We ran LDA on InY₃N (space group Pm3̄m) and found that its formation energy is -1.25 eV/atom.

When K2HfTeO6 (space group Fm-3m) is calculated with LDA (remark: doubtful: it includes the strain energy of another functional's geometry), the formation energy is -2.46 eV/atom.

When Ga₂Ni₄ZrY (space group P6̄m2) is calculated with r2SCAN+rVV10, the formation energy is -0.58 eV/atom.

We ran r2SCAN on Au₂Ca (space group Imma) and found that its formation energy is -0.76 eV/atom.

We ran revTPSS on Si₂GeC (space group Cm) (remark: doubtful: it includes the strain energy of another functional's geometry) and found that its formation energy is 0.26 eV/atom.

When Mo2CSi (space group Pmn21) is calculated with r2SCAN, the formation energy is -0.10 eV/atom.

When CrRbKH₅ (space group Pmmm) is calculated with PBEsol (remark: not the ground state), the formation energy is -0.11 eV/atom.

We ran r2SCAN on Zn3S2Se (space group P31m) and found that its formation energy is -0.94 eV/atom.

When Cu₂TlKBrCl₃ (space group P1) is calculated with PBEsol, the formation energy is -0.92 eV/atom.

We ran WC on Rb5Li3O4 (space group P-43m) (remark: doubtful: it includes the strain energy of another functional's geometry) and found that its formation energy is -0.91 eV/atom.

We ran HSE06 on Al₆IrLa (space group P4/mmm) (remark: doubtful: it includes the strain energy of another functional's geometry) and found that its formation energy is -0.66 eV/atom.

When Mo₂P₃ (space group P6̄m2) is calculated with LDA (remark: doubtful: it includes the strain energy of another functional's geometry), the formation energy is -0.64 eV/atom.